Calculated properties

Formula & Symmetry & System & Method & Remark & Result \\
\hline
Mg-doped layered hexagonal ZnO (66.7% of cation sites, layers held flat) & - & Mg32Zn16O48 SQS supercell, one configuration, coherent with wurtzite (0001) at -1% biaxial strain & DFT-LDA & not checked against measurements & a-axis lattice constant 3.196 Å; lattice constant c 4.494 Å \\
Si(100)-(2×1), with one OH and one H on each dimer, and every OH on the same side of the row & - & surface Si atom (bonded to O and Si, and to 2 F and N of the adsorbate; 0.4 Å below the adsorbate-free surface's top heavy atom) beside reacted NF3 (split into N (on Si) and 3 × F (on Si)), coverage 0.85 per nm² & PBEsol ΔSCF on r2SCAN+rVV10 geometries & other products may be lower & Si 2p3/2 XPS peak position on a binding-energy scale zeroed at the adsorbate-free surface's vacuum level and calibrated with one measured line 106.14 eV; silicon 2p3/2 core-electron binding energy shift (ΔCEBE) from the same level in the substrate 2.43 eV \\
InGaZnO4 quenched into the amorphous state at 270 K ps⁻¹ & - & O atom (bonded to 2 In and 2 Ga; 2.62 Å from the defect) at interstitial H (charge -1; as a hydroxyl; nearest metals Ga at 2.4 Å, In at 2.6 Å, In at 2.6 Å, Zn at 3.0 Å and Ga at 3.2 Å) & DFT (r2SCAN) & not checked against measurements; a learned potential made the glass; it may ionize in a larger cell; metals trap two of the electrons, and in HSE06 such forms are almost never as stable as charge +1; includes a lasting rearrangement of the glass; without the cell's charged background, about 0.2 eV higher per unit of positive charge; with the core hole its sign may differ & initial-state O 1s core-level shift (CLS) from the mean O binding energy in the defect-free film 0.10 eV; O 1s BE shift (initial state only, same atom, defective minus pristine) 0.07 eV \\
amorphous Si3N4 with 4.3 NH2 and 4.3 NH per nm² & - & reaction [CH2O3S]H* + RuO4 → [CH2O3S]ORuO2(OH)* at a full inhibitor layer of methanesulfonic acid (bound by MeSO3H + NH2* → CH3SO3* + NH3; 3.4 per nm²), 1.16 nm² cell & r2SCAN+rVV10 & not checked against measurements; an unconfirmed saddle; its edge-sharing tetrahedra may be unusually reactive; one patch of a glass that a learned potential made; the slab has a lower form & TS energy relative to separated reactants 1.14 eV; E_TS − E_IS, with the adsorbed state as initial state (IS) 1.78 eV \\
adatom-bearing Ru(0001) & - & reaction RuCl2(PMe3)* + PMe3(g) → RuCl2(PMe3)2* at the added Ru atom (originally bonded to 3 Ru), 1.57 nm² supercell & r2SCAN+rVV10 & not checked against measurements; a state may be metastable; its electronic state is in doubt & reaction energy for uptake of the ligand -2.01 eV \\
SnMe(NMe2)3 adsorbed on bare Cu(111) & - & coverage 0.67 per nm², reacted: split into SnC5H15N2 (on Cu) and C2H6N (on Cu), 1 Sn-N bond opened & rev-vdW-DF2 & the same calculation in r2SCAN+rVV10 missed its lab check; other products may be lower & reactive adsorption energy E_ads vs. gas-phase adsorbate (more negative = stronger binding) -2.27 eV \\
wurtzite GaN doped with 8.33% B on the cation sites & - & (0001) film, -1% biaxial strain, one Ga44B4N48 SQS & r2SCAN+rVV10 & - & unit-cell volume per cation site 21.21 Å^3; c/a ratio 1.654; u_avg (wurtzite internal parameter) 0.3747; mean biaxial stress (tension positive) -5.0 GPa \\
one Ru atom filling a monovacancy 4.6 Å beneath the Ta(110) surface & - & - & BEEF-vdW on rescaled rev-vdW-DF2 geometries & the same calculation in rev-vdW-DF2 missed its lab check on pure metals & substitution energy E_sub (Ru on the Ta site, elemental solid reference states) -1.16 eV \\
clean C54-TiSi2(001) & - & reaction Ru(acac)2(CO)2 → Ru(acac)2(CO)* + CO* (with further changes of bonds; Ru(acac)2(CO)2 = bis(acetylacetonato)dicarbonylruthenium), surface cell area 1.57 nm² & optB88-vdW//r2SCAN+rVV10 & r2SCAN+rVV10 missed its lab check on barriers; a lower path may exist; a lower, reacted state exists; includes a rearrangement of the surface; the adsorbed molecule has a nearly broken bond; the slab has a lower form & E_TS − E_IS, with the adsorbed state as initial state (IS) 2.35 eV \\
TiN(331) surface & No. 225 & off-axis (111) (N termination), non-reconstructed, step termination of lowest PBEsol energy at midpoint μ, min. coordination 3 at N, nitrogen deficiency of 0.67 atoms/period after accounting for bulk and terraces & RPBE on rescaled PBEsol geometries & not checked against measurements & specific surface energy (chemical potentials midway between the pure elements' limits) 2.46 J/m^2 \\
gas-phase reaction MnCp(CO)2(PF3) → MnCp(CO)2 + PF3 & - & - & CCSD(T)//PBE0-D3(BJ) & a ground state's spin is unsure & DH_298 (bond dissociation enthalpy) 229.1 kJ mol⁻¹ \\
α-quartz SiO2 & No. 154 & C at the O position paired with Ge at the Si position, charge 0, spin 1, about C1 symmetry, nucleus: Si with 3 O at 1.60 to 1.62 Å and 1 C at 1.79 Å, 1.79 Å from the atom with the most spin & hybrid DFT (HSE06) & the isotropic part lacks core polarization & smallest-magnitude principal value of the ²⁹Si hyperfine tensor 20.2 MHz; median-magnitude eigenvalue of A(²⁹Si) 23.8 MHz; ²⁹Si principal hyperfine coupling constant of largest magnitude 27.1 MHz \\
FCC Cu (111) / C11b MoSi2 (110) heterostructure & - & lowest layer listed first, 3 and 1 surface cells matched, strain within 1.7%, close-packed rows parallel & DFT (r2SCAN) & this method missed its lab check; an idealized interface & work of adhesion between lower Cu and upper MoSi2 2.84 J/m^2 \\
Si–O bond cleavage in SiH(OH)2–OSiH3 (HSQ cluster model) by HF in aqueous solution & - & 1 M etchant, 3 more waters treated explicitly, associative channel & DLPNO-CCSD(T)/CBS//B3LYP-D4 plus ωB97M-V/SMD solvation & this method missed its lab check; the change with temperature is unreliable & log10 of the pseudo-first-order Eyring rate constant per bond in s⁻¹ at 80 °C and 1 mol/L etchant 2.1 \\
Si2CN4 & Aea2 & interstitial As & DFT (r2SCAN) & - & As–N nearest-neighbour bond length for charge +3 2.01 Å; As–N nearest-neighbour bond length for charge +2 2.05 Å; As–N nearest-neighbour bond length for charge +1 1.90 Å; As–C nearest-neighbour bond length for charge 0 1.91 Å; As–C nearest-neighbour bond length for charge -1 1.94 Å; As–C nearest-neighbour bond length for charge -2 1.98 Å \\
indium zinc oxide (amorphous, 1 In per 5 Zn) & - & O atom (of a hydroxyl; neighbours Zn at 2.07 Å (which has 4 O), Zn at 2.08 Å (4 O), In at 2.30 Å (5 O); H at 0.973 Å; 0.97 Å from the defect) at an O vacancy holding two H (charge +2; as one H on metal and a hydroxyl; the missing O was bonded to 3 In; nearest metals In at 2.1 Å, In at 2.2 Å, In at 2.9 Å, Zn at 3.5 Å and In at 3.6 Å) & HSE06 on r2SCAN geometries & such values missed their lab check; a learned potential made the glass & ¹⁷O quadrupolar coupling constant C_Q -5.42 MHz; asymmetry η_Q of the quadrupole coupling tensor 0.35 \\
gas-phase dissociative ionization e⁻ + IrCp2 → IrCp + Cp⁺ + 2 e⁻ & - & - & PBE0-D3(BJ)//ωB97X-D3(BJ) & not checked against measurements & thermochemical threshold E_th(0 K) 12.81 eV \\
F-decorated dangling bond on an As atom bonded to two Ga and one In near the interface between Al2O3 and the In0.5Ga0.5As(110) substrate & - & d = 1.0 Å from interface 2 into In0.5Ga0.5As, lower In0.5Ga0.5As(110)/Al2O3 interface & hybrid DFT (HSE06) & one site in one model; the site was built around H, so may be tight; a lower structure may be missing; the passivant doesn't stay bonded at the defect; the defect moves or rebonds away from this site; not checked against measurements & binding energy with respect to free atomic fluorine for a Fermi level at the In0.5Ga0.5As conduction-band edge (positive means favourable) 3.28 eV \\
monoclinic HfO2 & - & Ru interstitial, spin state with total moment 1 μB for defect charge +1 and 0 μB for defect charge 0 & HISS & the host also self-traps holes; such values missed their lab check & emission linewidth at 0 K for hole capture by the 0 charge state 0.49 eV \\
HfCl4 adsorbed on bare NiSi(010), in the setting Pnma, whose b is the shortest axis & - & coverage 0.89 per nm², intact & rev-vdW-DF2 & may include a relaxation of the slab itself; the thin slab distorts; the surface is metastable, as it has a lower form & shortest bond from adsorbate Hf to surface Ni 2.44 Å \\
Ba3CrN3 & No. 176 & geometry optimized at the r²SCAN level & LAK + Boltzmann transport with a constant relaxation time & the same calculation in r2SCAN missed its lab check on Hall coefficients for a constant mean free path; the structure isn't fully relaxed; a component's sign depends on the scattering that is assumed; so anisotropic that a polycrystal's value can lie far from the mean; numerically unsure, as it hardly conducts in one direction & weak-field ordinary Hall coefficient at 295 K with the magnetic field along the a axis 18.5 ×10⁻¹⁰ m³/C; 295 K low-field ordinary Hall coefficient (B along c, electrons negative, holes positive) 584 ×10⁻¹⁰ m³/C; direction-averaged ordinary low-field Hall coefficient R_H at 295 K (negative for electrons) 207 ×10⁻¹⁰ m³/C \\
isolated slab with 8 metal-atom layers built from bulk ferroelectric Pca21 Hf0.5Zr0.5O2 in the (011) orientation & - & polar axis [001], Hf planes alternating with Zr planes, adsorbed F⁻ (positive face) and H⁺ (negative face), each at a coverage of 1 per 37 Å² & HSE06 on r2SCAN+rVV10 geometries & not checked against measurements; sensitive to the arrangement of H & vacuum level offset ΔE_vac (positive polar face minus negative polar face) 2.67 eV \\
individual Cu atom on the (100) surface of Al & - & - & transition-state theory on r2SCAN+rVV10 & this method missed its lab check on barriers; the prefactor is assumed, and may be tenfold off & Γ_ex per path for adatom exchange with a surface atom at 25 °C 6.2e+06 s⁻¹; Γ_ex per path for adatom exchange with a surface atom at 100 °C 9.4e+07 s⁻¹; Γ_ex per path for adatom exchange with a surface atom at 250 °C 2.1e+09 s⁻¹; Γ_ex per path for adatom exchange with a surface atom at 400 °C 1.2e+10 s⁻¹ \\
neutral Ni atom interacting with a neutral Tl atom in vacuum & - & lowest-energy electronic solution found & scalar-relativistic r2SCAN & - & energy gap between the two lowest electronic configurations found at 0.4 Å 0.62 eV; energy gap between the two lowest electronic configurations found at 0.45 Å 0.37 eV; energy gap between the two lowest electronic configurations found at 0.8 Å 0.13 eV; energy gap between the two lowest electronic configurations found at 0.9 Å 0.85 eV; energy gap between the two lowest electronic configurations found at 1.1 Å 0.52 eV; energy gap between the two lowest electronic configurations found at 1.2 Å 0.38 eV \\